crystal, symmetry, system, theory, result
tetragonal RuAl2, "I4/mmm, No. 139", "+2% uniaxial strain along [100], other dimensions held", GGA-PBEsol, energy relative to the unstrained structure 4.693 meV per atom; uniaxial stress (tension positive) 5.676 GPa
tetragonal AgAuF4 (silver tetrafluoroaurate), "I4/mcm, No. 140", -2% biaxial strain in the (001) plane, PET-OMat-S+D3(BJ) (machine-learned potential), energy relative to the unstrained structure 2.074 meV per atom; ⟨σ∥⟩ (tension positive) -1.118 GPa
HgZn3S4, P3m1, +0.75% biaxial strain in the (0001) plane, Stillinger-Weber (force field), energy relative to the unstrained structure 0.912 meV per atom; ⟨σ∥⟩ (tension positive) 0.936 GPa
tetragonal Pb2HfTiO6, "I4/m, No. 87", "+1.6% biaxial strain in the (001) plane, other dimensions held", PET-MAD-S 1.6+D3(BJ) (machine-learned potential), energy relative to the unstrained structure 7.830 meV per atom; ⟨σ∥⟩ (tension positive) 5.857 GPa
triclinic Li4GeO4 (lithium orthogermanate), "P-1, No. 2", -2% biaxial strain in the (001) plane, PET-OMat-S (machine-learned potential), energy relative to the unstrained structure 3.795 meV per atom; ⟨σ∥⟩ (tension positive) -3.087 GPa
rhombohedral Si5Ge2Sn3, "R3m, No. 160", -3% biaxial strain in the (0001) plane, PET-OMAD-S (machine-learned potential), energy relative to the unstrained structure 15.07 meV per atom; ⟨σ∥⟩ (tension positive) -3.256 GPa
BiTe, P-3m1, -1.5% biaxial strain in the (0001) plane, GFN1-xTB (tight binding), energy relative to the unstrained structure 2.200 meV per atom; ⟨σ∥⟩ (tension positive) -0.731 GPa
K2PtC2, P-3m1, +3% uniaxial strain along [11-20], PET-OMat-S (machine-learned potential), energy relative to the unstrained structure 2.015 meV per atom; uniaxial stress (tension positive) 0.867 GPa
tetragonal Ta4NbC5, "I4/mmm, No. 139", +1.2% shear strain between [001] and [110], PET-OMat-S (machine-learned potential), energy relative to the unstrained structure 0.658 meV per atom; shear stress τ 1.598 GPa
fluorite thorium dioxide, -, -2% biaxial strain in the (001) plane, r2SCAN meta-GGA, energy relative to the unstrained structure 15.55 meV per atom; ⟨σ∥⟩ (tension positive) -8.675 GPa
monoclinic InGaO3, -, "+1.6% biaxial strain in the (001) plane, other dimensions held", PET-OMat-S (machine-learned potential), energy relative to the unstrained structure 6.153 meV per atom; ⟨σ∥⟩ (tension positive) 4.606 GPa
monoclinic Pb4S2SeTe, "P2/m, No. 10", -1.5% biaxial strain in the (001) plane, PET-MAD-S 1.6 (machine-learned potential), energy relative to the unstrained structure 2.575 meV per atom; ⟨σ∥⟩ (tension positive) -0.930 GPa